First-principles data

1. fcc Ir (Fm$\bar{3}$m, No. 225), substitutional cobalt: PBEsol (remark: this method missed its lab check) relaxation volume ΔV$_{rel}$ -3.2 Å³, rate of change of formation energy with (111) in-plane biaxial tensile strain 114 meV/%, formation energy change per unit tensile strain under [100] uniaxial stress 33 meV/%
2. Al (Fm-3m), interstitial H, in the lowest form on its migration path: PBEsol (remark: a rival form or path lies close; this method missed its lab check) relaxation volume ΔV$_{rel}$ 4.3 Å³
3. bcc Nb, substitutional silicon: RPBE (remark: the same calculation in PBEsol missed its lab check) relaxation volume ΔV$_{rel}$ -5.9 Å³, rate of change of formation energy with (110) in-plane biaxial tensile strain 31 meV/%, formation energy change per unit tensile strain under [100] uniaxial stress 18 meV/%
4. cubic Ag (Fm$\bar{3}$m, No. 225), substitutional vanadium: RPBE (remark: the same calculation in PBEsol missed its lab check) relaxation volume ΔV$_{rel}$ -1.8 Å³, rate of change of formation energy with (111) in-plane biaxial tensile strain 10 meV/%, formation energy change per unit tensile strain under [100] uniaxial stress 1 meV/%